amorphous SiO2 with 4.1 OH per nm², MoO2Br2 adsorbed on a full inhibitor layer of acetic acid (bound by AcOH + OH* → C2H3O2* + H2O; 3.4 per nm²), 1.45 nm² cell / transition-state theory on optB88-vdW//r2SCAN+rVV10 (remark: not checked against measurements; one patch of a glass that a learned potential made; the slab has a lower form; with estimated vibrations) / activation energy of non-dissociative desorption at 400 °C (Arrhenius): 0.90 eV / log10(k_des/s⁻¹) for molecular desorption at 250 °C: 9.3 / log10(k_des/s⁻¹) for molecular desorption at 400 °C: 11.2 / log10(k_des/s⁻¹) for molecular desorption at 550 °C: 12.4
amorphous Si3N4 with 4.3 NH2 and 4.3 NH per nm², MoO2Cl2 adsorbed on a full inhibitor layer of 1,2-ethanedithiol (bound by ethanedithiol + NH2* → C2H5S2* + NH3; 3.4 per nm²), 1.16 nm² cell / transition-state theory on r2SCAN+rVV10 (remark: not checked against measurements; one patch of a glass that a learned potential made; the reference layer relaxed to a lower form; the slab has a lower form; with estimated vibrations) / activation energy of non-dissociative desorption at 400 °C (Arrhenius): 0.63 eV / log10(A_des / s⁻¹) for molecular desorption at 400 °C: 17.8 / log10(k_des/s⁻¹) for molecular desorption at 250 °C: 11.7 / log10(k_des/s⁻¹) for molecular desorption at 400 °C: 13.1